DSH gives wurtzite-derived Zn$_{2}$PN$_{3}$ (+2% biaxial strain in the (001) plane, other dimensions held) a calculated smallest direct gap of 5.145 eV. DFT (LDA) gives Zn3SnHg2S6 [P1] (-3.6% uniaxial strain along [100]) a calculated smallest direct gap of 1.169 eV. r2SCANh gives hexagonal Rb$_{2}$MnF$_{6}$ (spins alternating (0001) planes) a calculated smallest direct gap of 4.990 eV and a maximum local spin moment of 2.839 μB. hybrid DFT (HSE06) predicts that Pt$_{2}$ZrTeSe$_{5}$ [#8] (remark: doubtful: it relaxed to a cell whose proportions differ from the given one's by over 8%) has a calculated smallest direct gap of 1.462 eV and a directional harmonic mean hole mass ⟨1/m$_{h}$*⟩⁻¹ of 0.560 m0. mBJ gives Sr$_{2}$LuInTe$_{4}$ [#10] a calculated smallest direct gap of 0.797 eV. hybrid DFT (HSE06) predicts that Ta2SnO6 [C2/m] (-1.6% biaxial strain in the (001) plane) has a calculated smallest direct gap of 3.692 eV. HSE06+D3 gives C$_{4}$Br$_{6}$ [#166] (at 4.5 GPa) a calculated smallest direct gap of 3.638 eV and a directional harmonic mean hole mass ⟨1/m$_{h}$*⟩⁻¹ of 0.989 m0. hybrid DFT (HSE06) gives Cs$_{2}$SnPbSe$_{6}$ [#1] (-1% biaxial strain in the (001) plane) (remark: doubtful: it relaxed to a cell whose proportions differ from the given one's by over 8%) a calculated smallest direct gap of 1.464 eV, a directional harmonic mean hole mass ⟨1/m$_{h}$*⟩⁻¹ of 1.159 m0, an energy relative to the unstrained structure of 0.541 meV/atom and a mean in-plane stress σ$_{∥}$ (positive = tensile) of -0.209 GPa. DFT (r2SCAN) predicts that AgRa$_{2}$ReO$_{6}$ [#225] has a calculated smallest direct gap of 1.336 eV. DFT (r2SCAN) gives ordered GaTa$_{0.5}$Nb$_{0.5}$O$_{4}$ [#65] (at 6 GPa) a calculated smallest direct gap of 2.211 eV. DFT-PBEsol gives Ga2Al2B3As7 [R3m] (remark: doubtful: the gap is so narrow that the bands may be crossed or inverted) a calculated smallest direct gap of 0.092 eV. DFT (r2SCAN) predicts that Hf$_{2}$ZrSn$_{2}$Se$_{10}$ [#164] (+1% biaxial strain in the (0001) plane) has a calculated smallest direct gap of 1.373 eV. DFT (LDA) gives C18H10F6 [P-1] a calculated smallest direct gap of 1.483 eV. DFT (LDA) gives AuGaCl$_{4}$ [#82] a calculated smallest direct gap of 1.998 eV. rVV10 predicts that CaInI$_{3}$ [#63] has a calculated smallest direct gap of 2.814 eV. hybrid DFT (HSE06) predicts that La$_{2}$ScInO$_{6}$ [#12] has a calculated smallest direct gap of 5.868 eV. DFT (LDA) predicts that ordered MoSSe$_{0.5}$Te$_{0.5}$ [#156] (-3% biaxial strain in the (0001) plane, other dimensions held) has a calculated smallest direct gap of 1.158 eV. DSH+SOC gives antifluorite Rb2O [Fm-3m] (at 0.5 GPa) a calculated smallest direct gap of 5.089 eV. DFT (r2SCAN) predicts that ordered CdS$_{0.25}$Se$_{0.5}$Te$_{0.25}$ [#115] (+0.5% uniaxial strain along [001]) has a calculated smallest direct gap of 0.916 eV. GW (G0W0@r2SCAN) predicts that AlTaO$_{4}$ [#63] has a calculated smallest direct gap of 6.621 eV. hybrid DFT (HSE06) predicts that Al$_{3}$B$_{4}$P$_{5}$As$_{2}$ [#44] (+1.5% biaxial strain in the (010) plane, other dimensions held) has a calculated smallest direct gap of 0.807 eV. hybrid DFT (HSE06) predicts that Al$_{6}$BAs$_{7}$ [#160] has a calculated smallest direct gap of 1.087 eV. PBE0-1/3 predicts that C$_{2}$H$_{2}$Cl$_{4}$ [#14] has a calculated smallest direct gap of 8.435 eV. hybrid DFT (HSE06) predicts that ordered Al$_{2}$Sn$_{0.5}$Ge$_{0.5}$Te [#82] (-1.2% uniaxial strain along [110]) has a calculated smallest direct gap of 1.470 eV, a directional harmonic mean hole mass ⟨1/m$_{h}$*⟩⁻¹ of 0.223 m0, an energy relative to the unstrained structure of 1.021 meV/atom and an axial stress under uniaxial loading (tensile positive) of -0.970 GPa. rev-vdW-DF2 predicts that TeOI$_{2}$ [#14] (at 1 GPa) has a calculated smallest direct gap of 0.736 eV. hybrid DFT (HSE06) predicts that FrNa$_{2}$LiCu$_{2}$P$_{2}$ [#12] (at 2 GPa) has a calculated smallest direct gap of 1.115 eV and a 50th-percentile optical transition energy of 3.915 eV. DFT (LDA) gives CsAgAu$_{2}$Se$_{2}$ [#12] a calculated smallest direct gap of 2.165 eV. Experiment gives SrTa2O6 (orthorhombic, Pnma) a band gap of 4.4 eV. r2SCANh gives SrTa$_{2}$O$_{6}$ [#123] a calculated smallest direct gap of 4.041 eV and a 50th-percentile optical transition energy of 8.644 eV. hybrid DFT (HSE06) gives GeSbF5 [P1] a calculated smallest direct gap of 5.608 eV. DFT (LDA) gives Li2SiO3 [Cmc21] (+2.4% uniaxial strain along [010]) a calculated smallest direct gap of 5.529 eV. hybrid DFT (HSE06) gives YGa$_{3}$N$_{4}$ [#25] a calculated smallest direct gap of 2.848 eV. vdW-DF-C09 predicts that La2TaNbO8 [C2] (-0.75% biaxial strain in the (100) plane) has a calculated smallest direct gap of 3.785 eV.